Formula	Space group	Case	Functional	Remark	Average DOS within approximately ±0.2 eV of the Fermi level [states/eV per atom]
intermetallic MnRh$_{2}$Ga(110) slab	Fm-3m	slab thickness = 4.2 Å	hybrid DFT (HSE06)	doubtful	0.289